Simulation summary

## F2 adsorbed on α-quartz SiO2(0001) with 9.7 geminal silanols per nm², coverage 0.70 per nm², reacted: split into OHF (with OH from the surface, unbound) and F (on Si), 1 F-F bond opened
ωB97M-V//r²SCAN+rVV10 results
remark: the same calculation in r2SCAN+rVV10 missed its lab check; other products may be lower
reactive adsorption energy from the gas (negative if exothermic): -1.82 eV

## BF3 adsorbed on Si(111), with one CH3 on each top Si atom, coverage 0.87 per nm², reacted: split into BCH3F2 (with CH3 from the surface, unbound) and F (on Si), 1 B-F bond opened
RPBE-D3//r²SCAN+rVV10 results
remark: not checked against measurements; other products may be lower
reactive adsorption energy from the gas (negative if exothermic): -0.30 eV